Computed values

Q: What does r2SCAN give for ScMg$_3$Au$_2$ [Pmc2$_1$]?
A: The electrons per atom (filled shells, Sc 3d) is 2.0, the band centre from the Fermi level (filled shells, Sc 3d) is -1.91 eV, the electrons per atom (filled shells, Au 5d) is 9.7 and the band centre from the Fermi level (filled shells, Au 5d) is -5.27 eV.